An O atom (neighbours Ga at 1.81 Å (which has 5 O), Zn at 1.87 Å (5 O), Zn at 2.01 Å (4 O); 3.03 Å from the defect) at an O vacancy holding one H (charge +1; as H on metal; the missing O was bonded to 3 Ga; nearest metals Ga at 1.8 Å, Ga at 1.8 Å, Ga at 3.3 Å, Ga at 3.4 Å and Ga at 3.4 Å) in a-In–Ga–Zn–O with cation ratio In:Ga:Zn = 1:3:2 was studied in LAK ΔSCF on r2SCAN geometries (remark: not checked against measurements; a learned potential made the glass; without the cell's charged background, about 0.2 eV higher per unit of positive charge), where its O 1s XPS binding energy shift vs. the mean over O atoms in the defect-free film equals -0.87 eV. An N atom (bonded to 2 C and Hf; one of 2 alike) of intact adsorbed Hf(NMe2)4 on pristine monoclinic HfO2(001) (coverage 0.95 × 10¹⁴ cm⁻²) was studied in r2SCAN on r2SCAN+rVV10 geometries (remark: the surface is metastable, as it has a lower form; partly dissociated, with a bond stretched by over 18%; includes a rearrangement of the slab), where its Bader effective charge of nitrogen in the ground state equals -1.27 e, its final-state Bader charge of N, including the core-hole charge equals -1.19 e and its change in adsorbate Bader electron population from the ground state to the core-hole state (overestimates electron transfer) equals 0.17. Within r2SCAN+rVV10, a lone Se atom on monolayer h-BN (free-standing) with an SW (5-7-7-5) defect (arriving from the upper side, at its landing site on the relaxed, face-asymmetric defect) (remark: bonds of the sheet break open; the atom heals the defect) is found to have a perpendicular height above the median plane of the sheet of 2.16 Å, an AIM atomic charge q(Se) of -0.72 e, a site-projected magnetic moment of Se inside its PAW sphere of 0.00 Bohr magnetons, a shortest distance between the guest Se and the B atoms of the sheet of 1.99 Å, a maximum displacement magnitude u_max among sheet atoms of 1.74 Å and a net magnetic moment of 0.00 Bohr magnetons. Within LC-ωPBE-D3(BJ)/SMD//B3LYP-D4, the aqueous cleavage of the Si-N bond of Si(OSiH3)(NH2)2-NHSiH3 (a cluster model of silicon oxynitride) by OH⁻ with N(CH3)4⁺ (3 further explicit waters, etchant at 1 mol/L, its parts already together, associative path) (remark: this method missed its lab check; the change with temperature is unreliable; probably overstates the barrier, as another protonated group would leave first; ωB97M-V's Si-N barriers are far below those from measured etch rates) is found to have a log10 of the pseudo-first-order Eyring rate constant per bond in s⁻¹ at 80 °C and 1 mol/L preassociated etchant of 2.6.